Calculated properties

We ran r2SCAN on YAuS2 [Pnma] and found that its bulk modulus B$_0$ is 54 GPa.

When FrNiCoF$_6$ [Imma] is calculated with r²SCAN+U, the ΔH$_f$ is -2.46 eV/atom.

When CaGeSe$_2$ [Pm] is calculated with r²SCAN+rVV10, the theoretical band gap E$_g$ is 0.95 eV.

We ran r²SCAN+rVV10 on BaCeAuTeSe2 [Cmcm] and found that its V$_{zz}$(Ba) is -3.60 ×10²¹ V/m², its quadrupole asymmetry parameter for barium is 0.32, its magnitude of the Ba quadrupole coupling constant is 20.6 MHz, its highest Ba NQR frequency is 10.5 MHz, its V$_{zz}$(Te) is -23.3 ×10²¹ V/m² and its quadrupole asymmetry parameter for tellurium is 0.38.